Calculated properties

HSE predicts that ZnHfO3 (R-3, #148) has a calculated band gap of 5.7 eV.

DD-RSH-CAM with spin-orbit coupling gives Zn2Si2As3P (C2) a calculated band gap of 1.8 eV.

HSE gives Na2Lu5Au3O10 (R-3m) a calculated band gap of 3.6 eV.

HSE gives BaSeF (P21/c, #14) a calculated band gap of 2.2 eV.